Q: What does r2SCAN give for Cu2S3Zr (Pmma)?
A: The formation energy per atom is -0.98 eV atom⁻¹.